compound	symmetry	case	theory	remark	result
4H-carborundum	-	Ga replacing Si next to a C-on-Si antisite defect (Ga_Si–C_Si), 4H polytype, charge 0, spin 1/2, on the hexagonal site of Si and the quasi-cubic site of Si, about Cs symmetry, nucleus: C with 4 Si at 1.89 Å, 6.3 Å from the atom with the most spin, mean of 2 alike	PBEsol on HSE06 geometries	-	isotropic ¹³C hyperfine coupling constant 2.40 MHz; ¹³C anisotropic hyperfine parameter b (A∥ = a + 2b) 3.10 MHz; site spin magnetisation (Voronoi-cell integration) 0.028 electrons
h-boron nitride	-	Si replacing B next to C replacing B (Si_B–C_B), at the measured lattice, charge +1, spin 1/2, about C1 symmetry, nucleus: C with 3 N at 1.34 to 1.38 Å, part of the defect, 2.66 Å from the atom with the most spin	PBEsol on HSE06 geometries	-	isotropic ¹³C hyperfine coupling constant 2.54 MHz; ¹³C anisotropic hyperfine parameter b (A∥ = a + 2b) 5.16 MHz; site spin magnetisation (Voronoi-cell integration) 0.043 electrons
cubic diamond (carbon)	-	Ag on a lattice site (Ag_C), charge -1, spin 1, about C3v symmetry, nucleus: C with 4 C at 1.47 to 1.56 Å, 2.64 Å from the atom with the most spin, mean of 3 alike	r2SCAN on HSE06 geometries	in a test radical the isotropic part was over 25% off the all-electron value	isotropic ¹³C hyperfine coupling constant -8.69 MHz; ¹³C anisotropic hyperfine parameter b (A∥ = a + 2b) 0.43 MHz
o-hafnium dioxide	No. 29	Zr replacing Hf next to C replacing O (Zr_Hf–C_O), charge +1, spin 1/2, on the O site with 4 Hf at a mean 2.18 Å, about C1 symmetry, nucleus: C with 1 O at 1.43 Å, 3 Hf at 2.22 to 2.52 Å and 1 Zr at 2.25 Å, part of the defect and with the most spin	PBEsol on HSE06 geometries	the electron may be partly the host's own	isotropic ¹³C hyperfine coupling constant 43.9 MHz; ¹³C anisotropic hyperfine parameter b (A∥ = a + 2b) 56.2 MHz; site spin magnetisation (Voronoi-cell integration) 0.585 electrons